{"compound": "orthorhombic InAl2PAs2", "space_group": "Imm2", "system": "under biaxial strain of +1.2% in the (010) plane", "method": "PBE", "volume [Å³ per atom]": 24.8}
{"compound": "La2MnHfO6", "space_group": "P4/mmm", "method": "PBEsol", "volume [Å³ per atom]": 12.6}
{"compound": "GaAl2BAs4", "space_group": "P3m1", "method": "PET-MAD-S 1.6 (machine-learned potential)", "volume [Å³ per atom]": 20.6}
{"compound": "tetragonal W3MoO12", "space_group": "P4mm", "system": "under biaxial strain of -1.5% in the (001) plane", "method": "PBEsol", "volume [Å³ per atom]": 13.7}